According to MS2, orthorhombic gallium indium nitride GaIn<sub>2</sub>N<sub>3</sub> (Imm2) (remark: doubtful: the gap is so narrow that the bands may be crossed or inverted) has a calculated E<sub>gap</sub> of 0.02 eV.

According to PBEsol0, scheelite-type ReRbO<sub>4</sub> (+1% (100) biaxial strain) has a calculated E<sub>gap</sub> of 6.44 eV.